With r2SCAN meta-GGA, we obtain for the hexagonal Ag2Mg3Ba(0001) surface [#191] a surface formation energy of 0.72 J/m2.